Simulation summary

r²SCAN+rVV10 predicts that a shorted capacitor of tetragonal (P4mm) BaTiO3 (001) between RuO2-ended SrRuO3(001) electrodes (13 cation planes thick, ending in BaO, cubic perovskite SrRuO3 strained to fit the film, abrupt single-domain model, planes counted from the interface that the polarization points away from) (remark: not checked against measurements) has a cation–anion polar displacement along the film normal in cation plane 13 of 0.08 Å.